Simulation summary

LDA on r²SCAN+rVV10 geometries gives an unsupported 2-cation-layer HfO2 (001) slab cleaved from the tetragonal P42/nmc phase (indexed using lattice constants 3.6 × 3.6 × 5.2 Å, uncoated, symmetry-restricted variable-cell relaxation in plane, as-cut area basis) (remark: not checked against measurements) a parent-crystal ΔE vs. bulk monoclinic (P21/c) of 114.6 meV per cation.